Y4Cu3Al [Pmm2] by r2SCAN meta-GGA -> electric field gradient V_zz at Al 2.44 ×10²¹ V/m², electric field gradient asymmetry η at the aluminum nucleus 0.04, magnitude of the Al quadrupole coupling constant 8.64 MHz, highest nuclear quadrupole resonance frequency of aluminum 2.59 MHz
Co1 O3 Zn1 [No. 15] by r²SCAN+U -> electric field gradient V_zz at Zn 3.13 ×10²¹ V/m², electric field gradient asymmetry η at the zinc nucleus 0.31, magnitude of the Zn quadrupole coupling constant 9.23 MHz, highest nuclear quadrupole resonance frequency of zinc 2.72 MHz
RbKGeS3 [C2/m] by r²SCAN+rVV10 -> electric field gradient V_zz at Rb 3.06 ×10²¹ V/m², electric field gradient asymmetry η at the rubidium nucleus 0.05, magnitude of the Rb quadrupole coupling constant 9.88 MHz, highest nuclear quadrupole resonance frequency of rubidium 4.94 MHz, electric field gradient V_zz at K -0.89 ×10²¹ V/m², electric field gradient asymmetry η at the potassium nucleus 0.95
Au3 Cu4 Pd2 [No. 12] by r2SCAN meta-GGA -> electric field gradient V_zz at Pd 2.47 ×10²¹ V/m², electric field gradient asymmetry η at the palladium nucleus 0.42, magnitude of the Pd quadrupole coupling constant 39.5 MHz, highest nuclear quadrupole resonance frequency of palladium 11.5 MHz
Pd8 Se1 Sn2 [No. 12] by r2SCAN meta-GGA -> electric field gradient V_zz at Sn -6.15 ×10²¹ V/m², electric field gradient asymmetry η at the tin nucleus 0.69, electric field gradient V_zz at Se 4.54 ×10²¹ V/m², electric field gradient asymmetry η at the selenium nucleus 0.70
F8 Hg1 Sr1 Zn2 [No. 82] by r2SCAN meta-GGA -> electric field gradient V_zz at Sr -1.52 ×10²¹ V/m², electric field gradient asymmetry η at the strontium nucleus 0.00, magnitude of the Sr quadrupole coupling constant 11.2 MHz, highest nuclear quadrupole resonance frequency of strontium 1.86 MHz
Y2RuRh [P4/mmm] by r2SCAN meta-GGA -> electric field gradient V_zz at Y 0.70 ×10²¹ V/m², electric field gradient asymmetry η at the yttrium nucleus 0.17, electric field gradient V_zz at Ru -2.04 ×10²¹ V/m², electric field gradient asymmetry η at the ruthenium nucleus 0.00, magnitude of the Ru quadrupole coupling constant 22.6 MHz, highest nuclear quadrupole resonance frequency of ruthenium 6.79 MHz
Ta1 Ti3 [No. 63] by r2SCAN meta-GGA -> electric field gradient V_zz at Ta 7.34 ×10²¹ V/m², electric field gradient asymmetry η at the tantalum nucleus 0.99, magnitude of the Ta quadrupole coupling constant 563 MHz, highest nuclear quadrupole resonance frequency of tantalum 108 MHz
Ca14 La1 Sr1 [No. 123] by r2SCAN meta-GGA -> electric field gradient V_zz at Sr -1.02 ×10²¹ V/m², electric field gradient asymmetry η at the strontium nucleus 0.30, magnitude of the Sr quadrupole coupling constant 7.53 MHz, highest nuclear quadrupole resonance frequency of strontium 1.25 MHz, electric field gradient V_zz at La -0.66 ×10²¹ V/m², electric field gradient asymmetry η at the lanthanum nucleus 0.34
Pd1 Ti1 Zn6 [No. 38] by r2SCAN meta-GGA -> electric field gradient V_zz at Ti -2.05 ×10²¹ V/m², electric field gradient asymmetry η at the titanium nucleus 0.33, magnitude of the Ti quadrupole coupling constant 12.2 MHz, highest nuclear quadrupole resonance frequency of titanium 2.59 MHz, electric field gradient V_zz at Pd 1.98 ×10²¹ V/m², electric field gradient asymmetry η at the palladium nucleus 0.41
Al2 Au1 Pd2 [No. 127] by r2SCAN meta-GGA -> electric field gradient V_zz at Pd 2.23 ×10²¹ V/m², electric field gradient asymmetry η at the palladium nucleus 0.42, magnitude of the Pd quadrupole coupling constant 35.6 MHz, highest nuclear quadrupole resonance frequency of palladium 10.4 MHz, electric field gradient V_zz at Al 2.46 ×10²¹ V/m², electric field gradient asymmetry η at the aluminum nucleus 0.83
Ba2 Si4 Sr3 [No. 14] by r2SCAN meta-GGA -> electric field gradient V_zz at Ba 11.2 ×10²¹ V/m², electric field gradient asymmetry η at the barium nucleus 0.77, magnitude of the Ba quadrupole coupling constant 63.8 MHz, highest nuclear quadrupole resonance frequency of barium 34.9 MHz